Calculated properties

Compound; Space group; System; Theory; Remark; Result
Ca2ZnGa6; C2/m; neutral Ga-on-Zn antisite, 36-atom cell, from the pure elements; GGA-PBEsol; -; defect formation energy 0.0 eV
Fe2NiTe2; -; Ga substituting for Fe in a sheet, 1 in 8; r²SCAN; doubtful; net spin moment of the cell 24.74 μB
Pd₁₂Sc₃Zr; P4/mmm, No. 123; -; GGA-PBEsol; -; density of states within about 0.4 eV of the Fermi level 0.596 states/eV per atom
La6GeTe3S2; C2/m; (010) surface, 12.9 Å film; r²SCAN; -; work function 2.4 eV